orthorhombic PtSi in Pnma, Cd substituting for Si, 1 in 16; LDA; N(E) within ~0.4 eV of E_F: 0.237 states/eV per atom
BiAgF₅ in C2/c, #15, substitutional Cu impurity at the Ag site (Cu_Ag), site fraction 1/4; HSE; total magnetization of the cell: 0.000 Bohr magnetons; largest single-site spin moment (m_max): 0.817 Bohr magnetons
Pd₅PtSr₄P₆ in Immm, #71, neutral P self-interstitial (Pᵢ), 32-site supercell; r²SCAN; N(E) within ~0.4 eV of E_F: 0.322 states/eV per atom
ordered Mg₁.₅Zn₁.₅La in R3m, #160; PET-OMAD-S (machine-learned potential); frequency of the lowest Γ-point optical mode (negative values denote imaginary frequencies): 51.99 cm^-1
Zr₅C₃Sn₂ in C2/m, #12, substitutional S impurity at the C site (S_C) (site 2 of 2), site fraction 1/9; r²SCAN; substitution energy E_sub: -0.39 eV
RuTiGe in Pnma, #62, neutral Ru-on-Ti antisite defect (Ru_Ti), 24 atoms per supercell, pure elements as reference; HSE (remark: doubtful: it includes the strain energy of another functional's geometry); E_f: 1.61 eV
CuAuF₆ in C2, #5; r²SCAN; a-axis lattice constant: 4.890 angstrom; b: 8.467 angstrom; lattice parameter c: 4.763 angstrom; calculated density: 6.307 g/cm^3; average distance from each atom to its closest neighbor: 1.967 angstrom; Au–neighbour distance averaged over the 6 closest atoms: 2.016 angstrom
L21 InAg₂Ho; r²SCAN; N(E) within ~0.4 eV of E_F: 1.383 states/eV per atom; DOS spin polarization near E_F: -70.12 %; largest single-site spin moment (m_max): 3.496 Bohr magnetons
ScS in P63/mmc; optB88-vdW; N(E) within ~0.4 eV of E_F: 0.431 states/eV per atom
Rh₂LaP₂ in P4/nmm, #129, (100) face, 10.4 Å thick layer; r²SCAN; work function: 3.87 eV
PtCaP in Pmc2₁, #26; TM (remark: doubtful: it includes the strain energy of another functional's geometry); E_form: -1.07 eV per atom
SnCdPb₂Te₄ in P2/m, #10; GGA-PBEsol; bulk modulus B: 47 GPa